* Cd<sub>2</sub>SeS (I-42d, tetragonal): HSE06+D3 total magnetic moment per atom 0.00 μB/atom
* PbSn3O8 (P3221): DFT (r2SCAN) total magnetic moment per atom 0.00 μB/atom
* BaLaO (P4/nmm): r2SCAN+rVV10 (remark: the magnetic order is undecided) total magnetic moment per atom 0.00 μB/atom
* CsCl-type LiHg (Pm-3m): DFT (r2SCAN) total magnetic moment per atom 0.00 μB/atom
* ScMg<sub>2</sub>Zn (F-43m, cubic): DFT (r2SCAN) total magnetic moment per atom 0.00 μB/atom
* NiPdGe (P4/nmm): DFT (r2SCAN) total magnetic moment per atom 0.00 μB/atom
* Sc<sub>3</sub>TeSe<sub>3</sub> (I4<sub>1</sub>32, cubic): DFT (r2SCAN) total magnetic moment per atom 0.00 μB/atom
* Li<sub>4</sub>PbMnO<sub>6</sub> (C2, monoclinic): r2SCAN+U total magnetic moment per atom 0.00 μB/atom
* InGa7N8 (Cm): r2SCAN+rVV10 total magnetic moment per atom 0.00 μB/atom
* delafossite CuGaO2 (R-3m): hybrid DFT (HSE06) total magnetic moment per atom 0.00 μB/atom
* NaSrCu (Cmcm): DFT (r2SCAN) total magnetic moment per atom 0.00 μB/atom
* SmScSe<sub>3</sub> (Pnma, orthorhombic): hybrid DFT (HSE06) (remark: 4f moments left out) total magnetic moment per atom 0.00 μB/atom
* TiSn<sub>4</sub>O<sub>10</sub> (P-42<sub>1</sub>m, tetragonal): hybrid DFT (HSE06) total magnetic moment per atom 0.00 μB/atom
* Pr<sub>2</sub>Ni<sub>2</sub>In (P4/mbm, tetragonal): DFT (r2SCAN) (remark: 4f moments left out) total magnetic moment per atom 0.00 μB/atom
* PbHg<sub>2</sub>O<sub>4</sub> (C2/m, monoclinic): hybrid DFT (HSE06) total magnetic moment per atom 0.00 μB/atom
* magnesium metaborate (C2/c, monoclinic): HSEsol total magnetic moment per atom 0.00 μB/atom
* Dy<sub>2</sub>NiReO<sub>6</sub> (P2<sub>1</sub>/c, monoclinic): r2SCAN+U (remark: 4f moments left out) total magnetic moment per atom 0.10 μB/atom
* KSr<sub>8</sub> (I4/mmm, tetragonal): DFT (r2SCAN) (remark: the magnetic order is undecided) total magnetic moment per atom 0.22 μB/atom
* Sc<sub>5</sub>P<sub>2</sub>S<sub>4</sub> (C2/m, monoclinic): DFT (r2SCAN) total magnetic moment per atom 0.00 μB/atom
* CaCrF<sub>6</sub> (R-3, rhombohedral): r2SCANh (remark: the magnetic order is undecided) total magnetic moment per atom 0.25 μB/atom
* LaIrGe<sub>3</sub> (I4mm, tetragonal): DFT (r2SCAN) total magnetic moment per atom 0.00 μB/atom
* tungsten aluminum boride MAB phase: DFT (r2SCAN) total magnetic moment per atom 0.00 μB/atom
* Li5Sr2Al5 (Pmmm): r2SCAN+rVV10 total magnetic moment per atom 0.00 μB/atom
* Bi3S4 (R-3m): optB86b-vdW total magnetic moment per atom 0.00 μB/atom
* samarium scandate (Pnma, orthorhombic): DFT (r2SCAN) (remark: 4f moments left out) total magnetic moment per atom 0.00 μB/atom
* Al<sub>2</sub>SiTe (P-3m1, trigonal): r2SCAN+rVV10 total magnetic moment per atom 0.00 μB/atom
* Y<sub>2</sub>GeAs (Cmcm, orthorhombic): DFT (r2SCAN) total magnetic moment per atom 0.00 μB/atom
* SrPdTeO<sub>6</sub> (P312, trigonal): hybrid DFT (HSE06) total magnetic moment per atom 0.00 μB/atom
* BaY<sub>2</sub>(SeO<sub>3</sub>)<sub>4</sub> (P-1, triclinic): r2SCANh total magnetic moment per atom 0.00 μB/atom
* V<sub>3</sub>C (P6<sub>3</sub>22, hexagonal): DFT (r2SCAN) total magnetic moment per atom 0.00 μB/atom
* InSiTe<sub>3</sub> (R-3, rhombohedral): HSE06+D3 total magnetic moment per atom 0.00 μB/atom
* HoTaC<sub>2</sub> (R-3m, rhombohedral): DFT (r2SCAN) (remark: 4f moments left out) total magnetic moment per atom 0.00 μB/atom